Simulation summary

Calculations on the recoil ejection of SiF from the surface of Cl/Si(100)-(2×1) (1 Cl per dimer atom, then Cl → F at 3.4 nm⁻²) (kick along the outward normal to the group SiF as a whole, which has 3 Si-Si bonds to the surface and whose Si lies 1.93 Å below the highest atom, 1.18 nm² cell at 0 K) with RPBE on r²SCAN geometries (remark: the same calculation in r2SCAN missed its lab check on differences between elements' cohesive energies) yield a frozen-atom removal energy (to take neutral SiF far away with every atom frozen) of 5.47 eV.